With r²SCAN, we obtain for Ga2SrBa2O6 (I4/mmm, no. 139) a 2p orbital population per O atom (occupied states) of 5.2 and a VBM-referenced center of mass of the occupied O 2p partial DOS of -1.95 eV.
With r²SCAN, we obtain for Zr2Sc7 (P-31m, no. 162) a 3d orbital population per Sc atom (occupied states) of 1.8, a centre of gravity of the occupied Sc 3d states with respect to the Fermi energy of -0.95 eV, a 4d orbital population per Zr atom (occupied states) of 3.3 and a centre of gravity of the occupied Zr 4d states with respect to the Fermi energy of -1.13 eV.
Calculations on NpRb2I2Cl4 (I4/mmm, no. 139) with r2SCAN+U yield a 4p orbital population per Rb atom (occupied states) of 6.0, a VBM-referenced center of mass of the occupied Rb 4p partial DOS of -9.64 eV, a 6d orbital population per Np atom (occupied states) of 2.3, a 5f orbital population per Np atom (occupied states) of 3.8, a VBM-referenced center of mass of the occupied Np 5f partial DOS of -0.84 eV and a 5p orbital population per I atom (occupied states) of 5.4.
Calculations on Co3HfSc2 (P4/mmm, no. 123) with r²SCAN yield a 3d orbital population per Sc atom (occupied states) of 2.0, a centre of gravity of the occupied Sc 3d states with respect to the Fermi energy of -1.76 eV, a 5d orbital population per Hf atom (occupied states) of 3.2, a centre of gravity of the occupied Hf 5d states with respect to the Fermi energy of -2.49 eV, a 3d orbital population per Co atom (occupied states) of 7.9 and a centre of gravity of the occupied Co 3d states with respect to the Fermi energy of -1.88 eV.
Calculations on Bi3O4F (C2/c, no. 15) with r²SCAN yield a 2p orbital population per F atom (occupied states) of 5.7 and a VBM-referenced center of mass of the occupied F 2p partial DOS of -3.31 eV.
With r²SCAN, we obtain for Au8Ag2Nb (C2/m, no. 12) a 4d orbital population per Nb atom (occupied states) of 4.4, a centre of gravity of the occupied Nb 4d states with respect to the Fermi energy of -2.83 eV, a 4d orbital population per Ag atom (occupied states) of 9.9, a centre of gravity of the occupied Ag 4d states with respect to the Fermi energy of -4.62 eV, a 5d orbital population per Au atom (occupied states) of 9.7 and a centre of gravity of the occupied Au 5d states with respect to the Fermi energy of -4.72 eV.
With r2SCAN+rVV10, we obtain for AuS (gold monosulfide) (C2/m, no. 12) a 5d orbital population per Au atom (occupied states) of 9.3, a VBM-referenced center of mass of the occupied Au 5d partial DOS of -4.07 eV, a 3p orbital population per S atom (occupied states) of 4.5 and a VBM-referenced center of mass of the occupied S 3p partial DOS of -3.69 eV.
Calculations on TmOI (P4/nmm) with r2SCAN+rVV10 yield a 5d orbital population per Tm atom (occupied states) of 1.4, a VBM-referenced center of mass of the occupied Tm 5d partial DOS of -3.44 eV, a 2p orbital population per O atom (occupied states) of 4.9, a VBM-referenced center of mass of the occupied O 2p partial DOS of -3.23 eV, a 5p orbital population per I atom (occupied states) of 5.3 and a VBM-referenced center of mass of the occupied I 5p partial DOS of -1.62 eV.
With r²SCAN, we obtain for AlCu2CaSi (Imm2, no. 44) a 3d orbital population per Cu atom (occupied states) of 9.8, a centre of gravity of the occupied Cu 3d states with respect to the Fermi energy of -3.24 eV, a 3p orbital population per Al atom (occupied states) of 2.6, a centre of gravity of the occupied Al 3p states with respect to the Fermi energy of -3.27 eV, a 3p orbital population per Si atom (occupied states) of 3.5 and a centre of gravity of the occupied Si 3p states with respect to the Fermi energy of -2.95 eV.
With r2SCAN+rVV10, we obtain for C3H10ClN3S (P-1, no. 2) a 2p orbital population per C atom (occupied states) of 2.7, a VBM-referenced center of mass of the occupied C 2p partial DOS of -5.17 eV, a 1s orbital population per H atom (occupied states) of 0.6, a VBM-referenced center of mass of the occupied H 1s partial DOS of -6.88 eV, a 2p orbital population per N atom (occupied states) of 3.9 and a VBM-referenced center of mass of the occupied N 2p partial DOS of -6.48 eV.
Calculations on FePd15Sn4 (P4/mmm) with r²SCAN yield a 5p orbital population per Sn atom (occupied states) of 2.4 and a centre of gravity of the occupied Sn 5p states with respect to the Fermi energy of -4.28 eV.
Calculations on C4H10N4O2 (P-1, no. 2) with r2SCAN+rVV10 yield a 2p orbital population per C atom (occupied states) of 2.3, a VBM-referenced center of mass of the occupied C 2p partial DOS of -5.57 eV, a 1s orbital population per H atom (occupied states) of 0.6, a VBM-referenced center of mass of the occupied H 1s partial DOS of -6.67 eV, a 2p orbital population per O atom (occupied states) of 4.8 and a VBM-referenced center of mass of the occupied O 2p partial DOS of -2.88 eV.